{"compound": "W/o-Hf₀.₅Zr₀.₅O₂/W stack in short circuit ((001)-oriented Pca2_1 film, (110)-oriented metal)", "system": "8 cation planes thick, ordered alloy, bcc W strained to fit the film, abrupt single-domain model, polarization counted from cubic fluorite, with 1/2 F added for each outermost cation at its top interface, at the bottom electrode", "method": "r2SCAN+rVV10", "remark": "this method missed its lab check; includes any change in the interface's bonding", "change in the electron barrier on polarization switching (pointing away from the electrode minus toward it) [eV]": -0.42, "effective screening length [Å]": -0.030}
{"compound": "a shorted capacitor of polar (Pca21) Hf0.5Zr0.5O2 (001) between RuAl(110) electrodes", "system": "8 cation planes thick, ordered alloy, CsCl-type RuAl strained to fit the film, abrupt single-domain model, polarization counted from cubic fluorite, with 1/2 O removed and 1/2 F added for each outermost cation at its top interface, at the bottom electrode", "method": "LDA on r2SCAN+rVV10 geometries", "remark": "the same calculation in r2SCAN+rVV10 missed its lab check; includes any change in the interface's bonding", "change in the electron barrier on polarization switching (pointing away from the electrode minus toward it) [eV]": -0.02}
{"compound": "capacitor at V = 0 (film: wurtzite ZnO (0001), both electrodes: TiN (111) with Ti termination)", "system": "8 cation layers thick, rock-salt TiN strained to match the film, single domain", "method": "RPBE on r2SCAN+rVV10 geometries", "remark": "the same calculation in r2SCAN+rVV10 missed its lab check; an interface reacted; sensitive to the k-mesh; carriers spilled into the film in r2SCAN+rVV10, so barriers and fields reflect a pinned band edge, not the interface; includes any change in the interface's bonding", "change in the electron barrier on polarization switching (pointing away from the electrode minus toward it) [eV]": -0.43}
{"compound": "shorted FeCAP made of (001)-oriented Pca21 HfO₂ and (111)-oriented, titanium-terminated TiN electrodes", "system": "8 cation planes thick, rock-salt TiN strained to fit the film, abrupt single-domain model, polarization counted from cubic fluorite, with 1 O removed for each outermost cation at its top interface, at the top electrode", "method": "RPBE on r2SCAN+rVV10 geometries", "remark": "the same calculation in r2SCAN+rVV10 missed its lab check; electrons in the film probably pin an interface's barrier; includes any change in the interface's bonding", "change in the electron barrier on polarization switching (pointing away from the electrode minus toward it) [eV]": 0.92}